Simulation summary

## RuCo2PtAl4 (Cmmm), neutral Al-on-Pt antisite, under -1.5% of biaxial strain in the (001) plane ({100} on the underlying tetragonal axes), 32-atom cell, from the pure elements
DFT (LDA) results
remark: doubtful: it includes the strain energy of another functional's geometry
formation energy: 2.0 eV

## Pb4SSe3 (P4/mmm), (110) surface, 9.1 Å film
DFT (PBEsol) results
ionization potential: 4.4 eV

## InLuAsCl, In$_\text{Lu}^{×}$ in a sheet, 36-atom cell
HSE06+D4 results
remark: doubtful
theoretical widest gap near the Fermi level: 0.879 eV

## Zn$_2$Cd$_2$TeSe$_3$ (Fmm2)
DFT (PBE) results
formation energy: -0.6 eV/atom

## CdBe$_3$S$_2$Te$_2$ (R3m), V$_\text{Te}^{×}$ (site 2 of 2), 32-atom cell, from the pure elements
PBEsol+D3(BJ) results
remark: doubtful: it includes the strain energy of another functional's geometry
formation energy: 4.8 eV

## SnSi$_2$Ge$_3$(11$\bar{2}$0) (P3m1), 4.1 Å film, hydrogen-capped
DFT (PBE) results
theoretical smallest direct gap: 2.023 eV

## GaInSeTe (P3m1)
PBE+D3(BJ) results
lattice constant a: 4.063 Å
lattice constant c: 16.56 Å
density: 5.488 g/cm³
mean distance to the nearest neighbour: 2.647 Å
mean spacing of the layers: 8.280 Å

## Sn$_8$AuPd (C222)
DFT (PBE) results
remark: without LO-TO splitting
highest zone-center phonon: 144 cm-1